Computed values

gas-phase reaction Zr(NEtMe)(OMe)3 → Zr(OMe)3 + NEtMe
functional: a collision-limit estimate on ωB97M-V//PBE0-D3(BJ)
remark: not checked against measurements
common logarithm of an upper bound on the high-pressure-limit rate constant in s⁻¹ at 200 °C: -18.5
common logarithm of an upper bound on the high-pressure-limit rate constant in s⁻¹ at 300 °C: -11.7
common logarithm of an upper bound on the high-pressure-limit rate constant in s⁻¹ at 400 °C: -6.9

gas-phase reaction AlMe2Cl(NCMe) → AlMe2Cl + MeCN, NCMe: acetonitrile
functional: a collision-limit estimate on ωB97M-V//PBE0-D3(BJ)
remark: not checked against measurements
common logarithm of an upper bound on the high-pressure-limit rate constant in s⁻¹ at 200 °C: 8.6
common logarithm of an upper bound on the high-pressure-limit rate constant in s⁻¹ at 300 °C: 10.2
common logarithm of an upper bound on the high-pressure-limit rate constant in s⁻¹ at 400 °C: 11.2

gas-phase reaction CuCp(vtms) → CuCp + SiMe3(vinyl), vtms: vinyltrimethylsilane
functional: a collision-limit estimate on PBE0-D3(BJ)
remark: not checked against measurements
common logarithm of an upper bound on the high-pressure-limit rate constant in s⁻¹ at 200 °C: -2.5
common logarithm of an upper bound on the high-pressure-limit rate constant in s⁻¹ at 300 °C: 1.3
common logarithm of an upper bound on the high-pressure-limit rate constant in s⁻¹ at 400 °C: 3.9

gas-phase reaction Ni(CO)3(thf) → Ni(CO)2(thf) + CO, thf: tetrahydrofuran
functional: a collision-limit estimate on ωB97M-V//PBE0-D3(BJ)
remark: not checked against measurements
common logarithm of an upper bound on the high-pressure-limit rate constant in s⁻¹ at 200 °C: 7.5
common logarithm of an upper bound on the high-pressure-limit rate constant in s⁻¹ at 300 °C: 9.3
common logarithm of an upper bound on the high-pressure-limit rate constant in s⁻¹ at 400 °C: 10.6

the gas-phase reaction SeMe(tBu) → SeMe + tBu
functional: a collision-limit estimate on ωB97M(2)//PBE0-D3(BJ)
remark: not checked against measurements
common logarithm of an upper bound on the high-pressure-limit rate constant in s⁻¹ at 200 °C: -8.6
common logarithm of an upper bound on the high-pressure-limit rate constant in s⁻¹ at 300 °C: -3.8
common logarithm of an upper bound on the high-pressure-limit rate constant in s⁻¹ at 400 °C: -0.3

gas-phase reaction MoCl4(thf)2 → MoCl3(thf)2 + Cl, thf: tetrahydrofuran
functional: a collision-limit estimate on PBE0-D3(BJ)
remark: not checked against measurements
common logarithm of an upper bound on the high-pressure-limit rate constant in s⁻¹ at 200 °C: -14.1
common logarithm of an upper bound on the high-pressure-limit rate constant in s⁻¹ at 300 °C: -8.6
common logarithm of an upper bound on the high-pressure-limit rate constant in s⁻¹ at 400 °C: -4.8

gas-phase reaction Sn(NiPr2)4 → Sn(NiPr2)3 + NiPr2
functional: a collision-limit estimate on ωB97M(2)//PBE0-D3(BJ)
remark: not checked against measurements
common logarithm of an upper bound on the high-pressure-limit rate constant in s⁻¹ at 200 °C: -0.3
common logarithm of an upper bound on the high-pressure-limit rate constant in s⁻¹ at 300 °C: 3.6
common logarithm of an upper bound on the high-pressure-limit rate constant in s⁻¹ at 400 °C: 6.3

gas-phase reaction Zr(OMe)3(SMe) → Zr(OMe)3 + SMe
functional: a collision-limit estimate on CCSD(T)//PBE0-D3(BJ)
remark: not checked against measurements
common logarithm of an upper bound on the high-pressure-limit rate constant in s⁻¹ at 200 °C: -19.7
common logarithm of an upper bound on the high-pressure-limit rate constant in s⁻¹ at 300 °C: -12.8
common logarithm of an upper bound on the high-pressure-limit rate constant in s⁻¹ at 400 °C: -8.0

gas-phase reaction W(CO)5(py) → W(CO)4(py) + CO, py: pyridine
functional: a collision-limit estimate on r2SCAN-D4//PBE0-D3(BJ)
remark: not checked against measurements
common logarithm of an upper bound on the high-pressure-limit rate constant in s⁻¹ at 200 °C: -2.3
common logarithm of an upper bound on the high-pressure-limit rate constant in s⁻¹ at 300 °C: 1.3
common logarithm of an upper bound on the high-pressure-limit rate constant in s⁻¹ at 400 °C: 3.9

gas-phase reaction Fe(CO)4(N2) → Fe(CO)3(N2) + CO
functional: a collision-limit estimate on r2SCAN-D4//PBE0-D3(BJ)
remark: not checked against measurements; a ground state's spin is unsure
common logarithm of an upper bound on the high-pressure-limit rate constant in s⁻¹ at 200 °C: 3.4
common logarithm of an upper bound on the high-pressure-limit rate constant in s⁻¹ at 300 °C: 6.3
common logarithm of an upper bound on the high-pressure-limit rate constant in s⁻¹ at 400 °C: 8.2

gas-phase reaction SnCl3(acac) → SnCl2(acac) + Cl, acac: acetylacetonato
functional: a collision-limit estimate on ωB97M(2)//PBE0-D3(BJ)
remark: not checked against measurements
common logarithm of an upper bound on the high-pressure-limit rate constant in s⁻¹ at 200 °C: -21.1
common logarithm of an upper bound on the high-pressure-limit rate constant in s⁻¹ at 300 °C: -14.4
common logarithm of an upper bound on the high-pressure-limit rate constant in s⁻¹ at 400 °C: -9.8

gas-phase reaction Ir(hfac)(cod) → Ir(hfac) + cod, cod: 1,5-cyclooctadiene, hfac: hexafluoroacetylacetonato
functional: a collision-limit estimate on r2SCAN-D4//PBE0-D3(BJ)
remark: not checked against measurements
common logarithm of an upper bound on the high-pressure-limit rate constant in s⁻¹ at 200 °C: -33.8
common logarithm of an upper bound on the high-pressure-limit rate constant in s⁻¹ at 300 °C: -24.2
common logarithm of an upper bound on the high-pressure-limit rate constant in s⁻¹ at 400 °C: -17.5